## Pd6InBi2, (10-10) film, about 13 Å thick (on the ordered crystal's own axes)
SCAN+rVV10 results
average DOS within approximately ±0.2 eV of the Fermi level: 0.327 states/eV per atom

## TiIrGa5 (space group P4/mmm)
optPBE-vdW results
formation energy: -0.33 eV atom⁻¹